* SiMe3(NMe2) adsorbed on fluorinated MgO(111), with 13.1 bridging F per nm², not dissociated, surface concentration 1.09E14 cm-2: RPBE-D3//r2SCAN+rVV10 (remark: not checked against measurements) adsorption energy (negative if bound) -0.55 eV
* alpha-cristobalite SiO₂ (101) surface carrying 4.9 × 10¹⁴ single silanols/cm², band of the O-H stretch of weakly hydrogen-bonded OH bonded to Si (the lower in wavenumber of 2 such; one mode per cell) at the reacting site before the step O-H* + HfCp(NMe2)3 → O-Hf(NMe2)3* + CpH, simulation cell of 1.6 nm²: r2SCAN+rVV10 (remark: such values missed their lab check in r2SCAN+rVV10) harmonic wavenumber 3697 cm-1, harmonic wavenumber with D in place of H 2693 cm-1
* substitutional C on an O site with added H near the amorphous Al₂O₃/amorphous InGaZn₄O₇ interface, z = 6.6 Å into amorphous InGaZn₄O₇, with z = 0 at interface 1: HISS (remark: one site in one model; a nearby site is lower; a lower state of another sort isn't counted; includes a wider rearrangement of the stack; an unsure charge correction; the passivant doesn't stay bonded at the defect; its depth differs with its charge; not checked against measurements) binding energy (positive if bound) relative to a free H atom (Fermi level at the VBM of amorphous InGaZn4O7) 5.53 eV, binding energy (positive if bound) relative to a free H atom (Fermi level at mid-gap of amorphous InGaZn4O7) 3.83 eV
* InSb (F-43m) with Si on 3.12% of the Sb sites (4.5×10²⁰ cm⁻³), periodic array of neutral dopants, at the undoped r2SCAN+rVV10 lattice, no spin-orbit coupling: LAK on r2SCAN geometries (remark: the same calculation in HSE06 missed its lab check) rise of the absorption edge 0.397 eV, optical effective mass of the holes 0.383 m_e, unscreened plasma energy 1.27 eV
* SiH₂I₂* → SiH₂I* + I* on Mo-precovered, Si-terminated tetragonal MoSi₂(112) (19.4 Mo/nm²), A = 1.24 nm²: rev-vdW-DF2 (remark: this method missed its lab check on clean surfaces' barriers; the path may rise further; only an estimate, as no saddle converged; a reactant or product has no intact minimum; further bonds break past the saddle) energy of the transition state relative to the gas-phase reactant -1.52 eV
* Al(111) (clean surface), F atom (bonded to Al of the surface) of the adsorbed product of the step WF6 → WF5* + F*, adsorption density 0.91 nm⁻²: r2SCAN on r2SCAN+rVV10 geometries (remark: the product may have lower forms) Bader charge of F (ground state) -0.87 e, Bader charge of F (with the core hole, counting its charge) -0.07 e, adsorbate's gain of Bader electrons with the core hole (which overstates the charge transfer) 0.36
* gaseous ZrCl4(NCMe), name: (acetonitrile)tetrachlorozirconium: binary-encounter-Bethe (BEB) theory on G0W0 levels//ωB97X-D3(BJ) (remark: not checked against measurements) electron-impact ionization rate coefficient (Maxwellian electrons, kT = 2 eV) 5e-16 m³/s, electron-impact ionization rate coefficient (Maxwellian electrons, kT = 3 eV) 4.8e-15 m³/s, electron-impact ionization rate coefficient (Maxwellian electrons, kT = 5 eV) 3.3e-14 m³/s, electron-impact ionization rate coefficient (Maxwellian electrons, kT = 10 eV) 1.8e-13 m³/s
* gaseous RuOCl2, name: dichlorooxoruthenium: binary-encounter-Bethe (BEB) theory on G0W0 levels//ωB97X-D3(BJ) (remark: not checked against measurements; a ground state's spin is unsure) peak total electron-impact ionization cross section 13.2 Å², electron energy at the peak of the ionization cross section 76 eV
* the reaction Ir(Me-amd)(CO)2* → Ir(CO)2* + Me-amd* on Ir(111) precovered with 11.2 Al per nm², 1.61 nm² cell, Me-amd: N,N'-dimethylacetamidinate: rev-vdW-DF2 (remark: this method missed its lab check on clean surfaces' barriers; the surface itself rearranges; the search may have missed a lower arrangement of the layer; it binds differently on the clean surface) energy of the transition state less that on the clean surface, both relative to the gas -0.87 eV
* 4H-SiC, Mg(Si)-B(Si) pair, 4H polytype, charge state 0, S = 3/2, both on quasi-cubic Si sites, approximately C1 symmetry: HSE (remark: such values missed their lab check; the ground state is unsure; not corrected for spin contamination; values under 150 MHz may be the supercell's; D's sign means little) zero-field splitting D (spin-spin part only) -290 MHz, size of the zero-field splitting E (spin-spin part only) 83 MHz
* 2H-MoTe₂ (space group P63/mmc) doped with 1.6×10²¹ cm⁻³ vanadium occupying 12.5% of the molybdenum sites, bulk layered compound, periodic impurities in the neutral charge state, lattice vectors from r2SCAN+rVV10 before doping, SOC off: TASK on r2SCAN+rVV10 geometries (remark: not checked against measurements; its carriers are neither clearly free nor bound; the valence band edge is ill-defined) theoretical mean energy of the minority-spin impurity band in the gap (above the valence band edge) 0.23 eV, theoretical bottom of the minority-spin impurity band in the gap (above the valence band edge) 0.14 eV, theoretical top of the minority-spin impurity band in the gap (above the valence band edge) 0.36 eV, filling of the minority-spin impurity band in the gap 1 %, share on V of the minority-spin impurity band in the gap 11 %, share on V's neighbors of the minority-spin impurity band in the gap 17 %
* Al₂SiO₅ (amorphous), reaction Al-O + HBr → Al-Br + H-O of one molecule with one Al-O bond, at one 1.92 Å bond selected for low transition-state and product energies, attacked Al coordinated by 5 O, leaving O by 3 Al, Al–O–Al angles of 124° and 127° to the breaking bond: transition-state theory on r2SCAN+rVV10 (remark: not checked against measurements; a learned potential made the glass; may be several orders of magnitude too high; the search is unsure in glasses with a metal; no tunnelling or back reaction) log10 of the rate constant in s⁻¹ (once the molecule is beside the bond, 25 °C) 6.2, log10 of the rate per bond in s⁻¹ (in equilibrium with the gas at 1 bar, 25 °C) 6.2
* amorphous Al2O3 with 7.2 OH per nm², O atom (bonded to C and Si, and to Al of the surface) of intact adsorbed SiPh(OMe)3, coverage 0.45 per nm²: r2SCAN on r2SCAN+rVV10 geometries (remark: one small patch, and a learned potential made the glass; the surface is metastable, as it has a lower form) Bader charge of O (ground state) -1.42 e, Bader charge of O (with the core hole, counting its charge) -0.82 e, adsorbate's gain of Bader electrons with the core hole (which overstates the charge transfer) 0.10
* amorphous indium zinc oxide with an atomic In:Zn ratio of 2:1, O atom (bonded to 1 In and 3 Zn; 3.44 Å from the defect) at interstitial H (charge -1; as H on metal; nearest metals Zn at 1.9 Å, In at 2.0 Å, Zn at 2.1 Å, Zn at 2.8 Å and In at 3.3 Å): HSE06 on r2SCAN geometries (remark: such values missed their lab check; a learned potential made the glass; usually not the lowest form at this charge) quadrupole coupling C_Q of ¹⁷O 2.57 MHz
* reaction ZrCpCl3(g) + 7/2 [AlI3]2(g) + 15/2 H2(g) → ZrAl3(s) + AlCp(g) + 3 AlClI2(g) + 15 HI(g): optB88-vdW//rev-vdW-DF2 (remark: this method missed its lab check, putting depositions too far uphill) electronic reaction energy 19.61 eV, reaction free energy with each gas at 1 bar (200 °C) 13.79 eV, reaction free energy with each gas at 1 bar (300 °C) 12.72 eV, reaction free energy with each gas at 1 bar (400 °C) 11.67 eV
* amorphous indium gallium oxide with an atomic In:Ga ratio of 2:1, O atom (bonded to 2 In and 1 Ga; 3.37 Å from the defect) at an O vacancy holding one H (charge +1; as H on metal; the missing O was bonded to 2 In and 2 Ga; nearest metals Ga at 2.0 Å, In at 2.0 Å, In at 2.2 Å, Ga at 2.5 Å and Ga at 3.7 Å): LAK on r2SCAN geometries (remark: such values missed their lab check; a learned potential made the glass) quadrupole coupling C_Q of ¹⁷O 4.54 MHz